Calculated properties

Crystal  Symmetry  Method  Volume [Å³ per atom]
YZn3GaBi4  P1  r2SCAN+rVV10  25.3
CaFeIn3O4  C2/m  r2SCAN meta-GGA  14.3
FeSe3Sn  I-4m2  r2SCAN+rVV10  23.7
BiScIrO6  Pnc2  r2SCAN+rVV10  12.3